Calculated properties

| Compound | Space group | System | Functional | Calculated bandgap energy [eV] |
|---|---|---|---|---|
| FeCoPtNi | Pmmm | [001] axis strained uniaxially by -0.8% | DFT-PBE | 0.00 |
| ordered AlAs0.5Sb0.5 | R3m | biaxial ε_∥ = -1.6%, (0001) plane | PBE+D3 | 0.43 |
| FePt2Ni | P4/mmm | - | DFT-PBEsol | 0.00 |
| Cd5Sn | R32 | biaxial ε_∥ = +2%, (0001) plane | DFT (LDA) | 0.00 |
| Mg3PAs | Pmm2 | biaxial ε_∥ = +1.5%, (010) plane | GW (G₀W₀@PBE) | 1.98 |
| GaP | - | 2D form | DFT-PBEsol | 1.12 |
| Ba3SrMo4O16 | P1 | +0.75% biaxial strain in the (010) plane | AM05 | 3.90 |
| Co3RuSi4 | R3 | - | DFT (LDA) | 0.00 |